Simulation summary

Q: What does PBEsol give for CsRbAu2Cl2F4 [Cm]?
A: The transverse acoustic velocity vT in polycrystalline form is 0.835 km s⁻¹ and the ΘD (elastic) is 94.68 K.

Task: estimate the PET-OMat-S (machine-learned potential) result for Mg5SSe4 [Immm].
Answer: volume per atom 20.3 Å³/atom

Task: estimate the SCAN result for BaMgO2 (barium magnesium oxide) [P4/nmm].
Answer: calculated band gap 3.17 eV

Task: estimate the PBEsol result for Sn2PbSi (tin lead silicide) [I-42d] (+2% uniaxial strain along [110], other dimensions held) (remark: without LO-TO splitting).
Answer: highest Γ-point phonon frequency 308 cm-1